* Mg2SnSiN4 (I-4, no. 82), (1 0 0) facet, 7.1 Å thick: PET-MAD-S 1.6 (machine-learned potential) surface energy 3.14 J/m²
* GaAl2N3 (Imm2, no. 44), (0 1 0) facet, 14.1 Å thick: GGA-PBEsol surface energy 2.43 J/m²
* YNbO4 (P2/c, no. 13), (0 0 1) facet, 7.9 Å thick: DFT-LDA (remark: doubtful: it includes the strain energy of another functional's geometry) surface energy 1.34 J/m²
* HfZr2CN2 (Immm, no. 71), (0 0 1) facet, 9.8 Å thick: SevenNet-l3i5 (machine-learned potential) surface energy 1.71 J/m²